Simulation summary

CoCp(CO)2 adsorbed on fluorinated monoclinic HfO2(-111), with 18.3 F per nm², non-dissociative adsorption, θ = 0.76 nm⁻²; r2SCAN+rVV10 (remark: not checked against measurements; the surface is metastable, as it has a lower form; a bond of the surface opens); adsorption energy (negative if bound) -0.95 eV
bare Ru(0001) slab, dichlorobis(cyclopentadienyl)hafnium adsorbed on a full inhibitor layer of acetylacetone (enol) (bound by Hacac → C5H7O2* + ½ H2; 2.5 per nm²), less one molecule per cell,, 10 Pa gas pressure, 1.57 nm² cell; transition-state theory on optB88-vdW//r2SCAN+rVV10 (remark: not checked against measurements; with estimated vibrations); log10 of the equilibrium fractional coverage by the intact molecule at 250 °C, ignoring reactions -2.8
one Cu atom inserted into a silicon-rich a-SiN:H network containing 13% hydrogen, for q = 0, averaged over cells with only the lowest-energy site of each counted; HSE06 on r2SCAN geometries (remark: not checked against measurements; the glass is a bond-switching model; the guest binds to a flaw of the glass in some cells); solution energy (atomic Cu reference) -1.26 eV
gaseous IrO2I2, name: diiododioxoiridium; ωB97M-V//ωB97X-D3(BJ); ground state multiplicity M 2
Cu(111) (clean surface), surface Cu atom (bonded to 9 Cu, and to N of the adsorbate; 0.3 Å above the adsorbate-free surface's top heavy atom; one of 3 alike) beside intact adsorbed HfCp(NMe2)3, θ = 0.67 nm⁻²; r2SCAN ΔSCF on r2SCAN+rVV10 geometries (remark: its lab check passed, but had no case like this); Cu 2p3/2 binding energy (referenced to the Fermi level, calibrated to one measured line) 932.58 eV; Cu 2p3/2 binding energy shift relative to the substrate peak -0.22 eV; Cu 2p3/2 core-level shift excluding final-state screening, relative to the same line of the substrate -0.19 eV; final-state (screening) contribution to the Cu 2p3/2 binding energy shift from the substrate line -0.03 eV
an isolated pair of neutral Ga and Pt atoms, lowest electronic state found, head-on collision, by centre-of-mass energy; scalar-relativistic r2SCAN (remark: not checked against measurements; lacks spin-orbit coupling, which matters here); r_min(E = 1 eV) 1.736 Å; r_min(E = 3 eV) 1.679 Å; r_min(E = 10 eV) 1.551 Å; r_min(E = 30 eV) 1.370 Å; r_min(E = 100 eV) 1.130 Å
an antiparallel bilayer of PtS2 in AbC AcB stacking, at -2% biaxial strain, sites lettered from the bottom, anions in capitals; rev-vdW-DF2 with spin-orbit coupling (remark: not checked against measurements); ⟨φ⟩_top − ⟨φ⟩_bottom (layer averages of the electrostatic potential at the atoms) 95.0 mV
Σ9 (111)/(-1-15)[1-10] asymmetric tilt grain boundary in rock-salt TiC; r2SCAN + Landauer transport (remark: this method missed its lab check on pure metals' clean boundaries); area-normalized resistance 19.8 fΩ m²; average probability that an electron coming from the (111) grain is reflected 86.9 %; average probability that an electron coming from the (-1-15) grain is reflected 86.1 %; Landauer conductance divided by cross-sectional area 0.04372 ×10¹⁵ S/m²
wurtzite Al₀.₆₇Sc₀.₃₃N containing 16.7 at.% lanthanum relative to total cations, (0001)-oriented film at -1% biaxial strain, single Al₂₄Sc₁₆La₈N₄₈ special quasirandom structure, lowest unconstrained polarization-switching path found for 48 formula units; r²SCAN (remark: not checked against measurements); switching barrier Eb 33.4 meV per formula unit
uncharged aqueous species [Fe(C₃H₂O₄)(H₂O)₄], octahedral, quintet, ligand bound by 2 carboxyl O; ligand, in any protonation state: malonate; ωB97M-V/SMD//B3LYP-D4 with no outer waters; highest occupied orbital eigenvalue εH -8.297 eV; LUMO eigenvalue (state may have diffuse character) 0.497 eV; ΔG_solv (implicit solvent) -342.4 kJ mol⁻¹; molecular dipole moment 26.75 D
aqueous [MoO₂(C₆H₆O₇)(OH)]⁻ ion, distorted octahedral, singlet, ligand bound by 1 alcohol O and 2 carboxyl O, protonated at carboxyl O ×2; ligand, in any protonation state: citrate; B3LYP-D4/C-PCM with no outer waters; O–H distance for the bond involving the most positive hydrogen atom 0.978 Å; ZPE 394.0 kJ mol⁻¹; molybdenum coordination number (CN) 6
hydroxylated m-ZrO₂(-111) with 4.5 × 10¹⁴ bridging OH/cm², reaction Ru(EtCp)2 → Ru(EtCp)* + EtCp* (Ru(EtCp)2 = bis(ethylcyclopentadienyl)ruthenium), 1.33 nm² periodic slab model; ωB97M-V//r2SCAN+rVV10 (remark: not checked against measurements); ΔE, separated reactants → adsorbed products 0.89 eV